Simulation summary

rock-salt TiN in Fm-3m, (110) surface, 6.0 Å film; PBE; surface formation energy: 2.69 J/m2
half-Heusler AuScSn; PBE; unit cell dimension a: 6.513 Å; volumetric mass density: 8.672 g/cm3; mean NN distance: 2.820 Å; avg. distance from Sc to its 4 NNs: 2.820 Å [experimental value: a = 6.419 Å (MgAgAs type)]
(100)-oriented KLaO4Ti surface in P4/nmm, 5.7 Å thick; SevenNet-0 (machine-learned potential); surface formation energy: 0.83 J/m2
monoclinic BaBiO3 in C2/m, neutral interstitial C atom, simulation box of 30 atoms; PBE; DOS within ~0.4 eV of E_F: 0.043 states/eV per atom
(010)-oriented GeO4Ti surface in Cmmm, 9.6 Å thick; PBEsol; surface formation energy: 1.15 J/m2
Sn3SSe2 in P-3m1, (10-10) surface, 10.8 Å film; LDA; E_vac − E_CBM: 4.58 eV
AsGa in I-4m2, neutral interstitial F atom, (001)-oriented, in-plane biaxial strain of +1%, supercell size 32 atoms; PBE; maximum atomic displacement in the host lattice: 0.062 Å
LaO8Ta2Y in P2, Nb on the Ta site (site 1 of 2), sublattice concentration 1/4; PBE (remark: doubtful: it includes the strain energy of another functional's geometry); ΔE_sub: 0.64 eV